Calculated properties

TiN(111) slab capped by a complete layer of NH in place of the next N plane, C atom (in C4H12NSi; bonded to 2 H, N and C; one of 2 alike) of the adsorbed product of the step N-H* + SiH2(NEt2)2 → N-SiH2(NEt2)* + HNEt2, surface concentration Γ = 1.08 nm⁻² | r²SCAN ΔSCF on r²SCAN+rVV10 geometries (remark: not checked against measurements; an idealized termination; the product may have lower forms) | initial-state part of the C 1s shift (relative to C bonded to 2 H, N and C in gaseous SiH2(NEt2)2, after adding the adsorbate-free surface's work function) -0.33 eV
isolated Pb adatom on Os(0001) | GGA-PBEsol (remark: the same calculation in r2SCAN+rVV10 missed its lab check on metal adatoms) | adsorption energy referenced to the isolated gas-phase atom (negative if bound) -4.564 eV
bare anatase TiO2(101), one impact of a neutral 25 eV Ar atom, θ = 0°, aim point 0.1 Å from the topmost Ti atom, impact parameters 1.58 Å to O at the top and 0.10 Å to Ti at 0.9 Å below the top, T = 0 K, at peak force on the projectile | r2SCAN meta-GGA (remark: not checked against measurements; one trajectory, not a mean) | potential energy with respect to the substrate at rest and the projectile at infinite separation 15.55 eV
H interstitial defect in a-In-Ga-Sn-Zn-O (In:Ga:Sn:Zn = 2:1:1:2 at.) | HSE06 (relaxed in HSE06) (remark: a learned potential made the glass; not checked against measurements) | standard deviation over sites of the lowest single-hop barrier for proton transfer to another O, charge +1 0.26 eV
bare tetragonal SrTiO3(001), SrO-ended, ordered monolayer of the alcohol C12H26O (R-OH → RO* + H*, R = dodecyl, H* on a surface anion), molecular coverage 4.95 nm⁻², 3 per periodic cell | rev-vdW-DF2 (remark: this kind of calculation missed its lab check) | monolayer thickness d between the uppermost atoms of the uncoated substrate and of the molecules, neglecting H 14.7 angstrom
AlH(CH3)2* dissociation to Al(CH3)2* + H* on the Al/Ni termination of NiAl(110), Cp-precovered at 2.4 nm⁻², in-plane cell area 1.64 nm² | harmonic transition-state theory on r²SCAN+rVV10//rev-vdW-DF2 (remark: the same calculation in rev-vdW-DF2 missed its lab check on clean surfaces' barriers; the layer rearranges into a higher form than its reference, and a lower one may exist; the search may have missed a lower arrangement of the layer) | log10 of the forward rate constant in s⁻¹ at 200 °C 12.3 | log10 of the forward rate constant in s⁻¹ at 300 °C 12.5 | log10 of the forward rate constant in s⁻¹ at 400 °C 12.6 | log10 of the backward rate constant in site⁻¹ s⁻¹ at 300 °C and unit coverages 11.6
zircon (ZrSiO4), Br interstitial migration, path: the lowest for long-range travel along one line, charge +1 | r2SCAN meta-GGA (remark: a rival form or path lies close; not checked against measurements) | ΔP_min, lowest principal value of the transition-state elastic dipole tensor less the orientational average of the ground-state one (P > 0 for expansion) -6.8 eV | ΔP_2 (ΔP_1 ≤ ΔP_2 ≤ ΔP_3), principal values of the saddle-point elastic dipole minus the orientation-averaged ground-state dipole, positive = expansive 0.3 eV | max. principal value of the migration dipole tensor, transition state minus orientational average of the ground state (> 0 for expansion) 19.7 eV
ZrS2 (space group P-3m1), 1T, (0001)[2-1-10] shear, other stresses relaxed | rev-vdW-DF2 (remark: the indices depend on the axes' setting, which may be turned 180° about c from the usual one) | shear stress (true) at 1.4% applied shear strain 0.14 GPa | shear stress (true) at 3.5% applied shear strain 0.33 GPa | shear stress (true) at 7% applied shear strain 0.54 GPa | shear stress (true) at 8.8% applied shear strain 0.56 GPa | shear stress (true) at 10.5% applied shear strain 0.55 GPa | shear stress (true) at 14% applied shear strain 0.45 GPa
CO2* → CO* + O* on Ir(211) precovered with 9.1 O/nm², in-plane cell area 1.09 nm² | rev-vdW-DF2 (remark: this method missed its lab check on clean surfaces' barriers; the layer rearranges into a higher form than its reference, and a lower one may exist; the layer has a lower arrangement that the search missed; the search may have missed a lower arrangement of the layer) | E_TS − E(separately adsorbed products) 0.84 eV
Mg-doped polar orthorhombic HfO2 (Pca2₁) with Mg on 6.25% of cation sites and charge-compensating vacancies on 3.12% of O sites, (111) film with ε_xx = ε_yy = +2% in the film plane, one Hf30Mg2O62 SQS supercell, homogeneous reversal via space group Pbcm, O atoms traversing the cation planes | r2SCAN meta-GGA (remark: the same calculation in r2SCAN+rVV10 missed its lab check; real films switch at far lower fields) | intrinsic E_c from the steepest slope of the path (forward) 23.5 MV/cm | E_c (intrinsic, max. path slope, backward) 17.6 MV/cm
amorphous oxide of In and Ga in the atomic ratio 1:2, Ga atom (with a share of the trapped electrons; neighbours O at 1.85, 1.96 and 1.98 Å; nearest metal In at 2.73 Å; 2.54 Å from the defect) at interstitial H (charge -1; as a hydroxyl; nearest metals Ga at 2.4 Å, Ga at 2.5 Å, Ga at 2.5 Å, In at 2.9 Å and Ga at 3.2 Å) | HSE06 ΔSCF on r²SCAN geometries (remark: not checked against measurements; a learned potential made the glass; metals trap two of the electrons, and in HSE06 such forms are almost never as stable as charge +1; without the cell's charged background, about 0.2 eV higher per unit of positive charge) | Ga 2p binding energy relative to the average for gallium in the defect-free film -0.83 eV
NiCl2(10-14) surface with one added formula unit of NiCl2, added Ni atom (originally bonded to 4 Cl) carrying 2 H (the surface has 2 Cl fewer), surface area of 1.44 nm² per cell | r²SCAN+rVV10 (remark: a state may be metastable) | Bader charge q of the nickel atom 0.84 e | total ligand charge by Bader partitioning -0.73 e | outward shift of the Ni atom -0.08 angstrom | d_min(Ni–surface) 2.31 angstrom | number of surface atoms still bonded to the Ni atom 2
amorphous Ga2O3, O atom (bonded to 3 Ga; 3.46 Å from the defect) (the higher in shift of 2 such) at interstitial H (charge +1; as a hydroxyl; nearest metals Ga at 2.4 Å, Ga at 2.4 Å, Ga at 2.5 Å, Ga at 2.5 Å and Ga at 2.6 Å) | r2SCAN meta-GGA (remark: not checked against measurements; a learned potential made the glass; without the cell's charged background, about 0.2 eV higher per unit of positive charge; with the core hole its sign may differ) | initial-state oxygen 1s core-electron binding energy minus its mean value in the film without defects 0.12 eV | initial-state O 1s core-level binding energy shift relative to the same atom in the defect-free structure 0.25 eV
fluorinated monoclinic ZrO2(-111) with 18.0 × 10¹⁴ F atoms/cm², recoil ejection of F from the surface, outermost F held by 1 F-Zr bond to the surface, knocked at 25° to the outward normal with a random open azimuth, 8.559 eV recoil, single trajectory, 1.33 nm² slab cell, 0 K | r²SCAN molecular dynamics | ΔE_pot at 6.96 fs 1.49 eV | ΔE_pot at 13.69 fs 3.09 eV | ΔE_pot at 22.81 fs 4.44 eV | ΔE_pot at 34.98 fs 5.44 eV | ΔE_pot at 48.66 fs 5.88 eV
O out-diffusion at the Co/Si-terminated CoSi2(110) surface, 4 O adatoms per cell (4.9 nm⁻²), the most weakly bound one resurfacing from its preferred site at most 2.15 Å deep to its preferred surface site while the rest remain adsorbed | rev-vdW-DF2 (remark: not checked against measurements; a whole plane shifted sideways, so it may depend on the slab's size) | overall classical barrier height (ZPE excluded) 0.57 eV | zero-point energy (ZPE) contribution to the activation barrier -0.03 eV | attempt frequency ν_0 (T = 300 °C) 7.3e+12 s⁻¹
ZnO, complex formed by Cu substituting for Zn and a Li interstitial (Cu_Zn–Li_i), charge 0, Cs symmetry, local vibrational mode: the 2nd highest of 7 | r2SCAN meta-GGA | fractional contribution of the defect's lithium atom to the kinetic energy of the mode 0.65 | fraction of the mode's kinetic energy on an O atom 1.85 Å from the defect's Li (larger fraction of 2 such atoms) 0.14 | fraction of the mode's kinetic energy on an O atom 1.85 Å from the defect's Li (smaller fraction of 2 such atoms) 0.14 | vibration angle of the defect's Li atom with respect to the c-axis 88 degrees
luzonite Ga0.75Al0.25As, Ti substituting for Al (Ti_Al), atomically ordered alloy | G₀W₀@r²SCAN + r²SCAN relaxation energies (remark: less sure for a partly filled d or f shell; not converged with the cell's size; not checked against measurements) | ε(+1/0) − E_v 0.93 eV
H abstraction from adsorbed Ru(acac)2(CO)2, giving Ru(CH3C(O)CHC(CH2)O)(acac)(CO)2* and H*, on ruthenium(0001) bearing a NH precoverage of 3.8 nm⁻², 1.59 nm² cell, acac: acetylacetonate | r²SCAN+rVV10//rev-vdW-DF2 (remark: the same calculation in rev-vdW-DF2 missed its lab check on clean surfaces' barriers; any barrier to entering the layer is left out) | E_TS relative to the gas-phase reactant -2.85 eV
zircon-type HfSiO4, Si vacancy defect (Vac_Si), charge +2, spin 2, about Cs symmetry, nucleus: O with 1 O at 1.32 Å and 1 Hf at 2.27 Å, 6.44 Å from the atom with the most spin | PBEsol on HSE06 geometries (remark: a lower, rearranged state exists; the state is in doubt; the sign means little, as η is near 1) | ¹⁷O quadrupole coupling constant 12.7 MHz
H3PO4-induced Si–N bond rupture in SiH3–NHSiH3 (a model compound for polysilazane or hydrogen-rich nitride) in aqueous media, 3 additional explicit water molecules, 1 M etchant, associative mechanism | LC-ωPBE-D3(BJ)/SMD//B3LYP-D4 (remark: this method missed its lab check; no saddle was found, so a constrained structure stands in for it) | free energy of the Si–O bond-forming transition state TS1 relative to the isolated reactants at 25 °C 53.6 kJ mol⁻¹
amorphous oxide of In and Zn in the atomic ratio 2:1, In atom (bonded to 5 O at 2.04 to 2.17 Å) (the lower in coupling of 2 such), non-defective cell, melt-quench realization 6 | r2SCAN meta-GGA (remark: such values missed their lab check, which had only other elements; a learned potential made the glass) | QCC C_Q for In-115 -193 MHz | electric-field-gradient (EFG) asymmetry η 0.81
reaction Rh(acac)(cod)* → Rh(CH3C(O)CHC(CH2)O)(cod)* + H* on Rh(211), acac: acetylacetonate, cod: 1,5-cyclooctadiene | harmonic transition-state theory on RPBE//rev-vdW-DF2 | log10 of the forward rate constant in s⁻¹ at 200 °C 7.7 | log10 of the forward rate constant in s⁻¹ at 300 °C 8.6 | log10 of the forward rate constant in s⁻¹ at 400 °C 9.2 | log10 of the backward rate constant in site⁻¹ s⁻¹ at 300 °C and unit coverages 5.3 | log10 of the reactive uptake coefficient per gas-surface collision at T = 300 °C -8.7
hydrogen interstitial defect in amorphous In-Ga-Zn oxide of metal composition In:Ga:Zn = 2:1:1, 171-atom supercell, sample 4 | HISS + transition-state theory with r²SCAN prefactors (remark: a learned potential made the glass; the activation energy is too high, to judge by measurements) | log10 diffusion coefficient (cm²/s) of the defect with charge +1 at T = 100 °C -18.7 | log10 diffusion coefficient (cm²/s) of the defect with charge +1 at T = 200 °C -15.2 | log10 diffusion coefficient (cm²/s) of the defect with charge +1 at T = 300 °C -12.9
Si, K on a lattice site (K_Si), q = 0, 1 unpaired e⁻, off-site K, n_def = 1 × 10²⁰ cm⁻³ | HSE06 (partly with r²SCAN force constants) + T-matrix and Boltzmann transport (remark: the same calculation in r2SCAN missed its lab check; leaves out scattering by the defect's spin or reorientation; from a small supercell, whose images affect the defect strongly; rough, as an atom is too loosely held to be harmonic) | average phonon-defect relaxation rate 1/τ at 1 THz, mass mismatch only 0.0041 ns⁻¹ | average phonon-defect relaxation rate 1/τ at 1.5 THz, mass mismatch only 0.023 ns⁻¹ | average phonon-defect relaxation rate 1/τ at 2 THz, mass mismatch only 0.082 ns⁻¹ | average phonon-defect relaxation rate 1/τ at 3 THz, mass mismatch only 0.80 ns⁻¹ | average phonon-defect relaxation rate 1/τ at 4 THz, mass mismatch only 5.7 ns⁻¹ | average phonon-defect relaxation rate 1/τ at 6 THz, mass mismatch only 6.2 ns⁻¹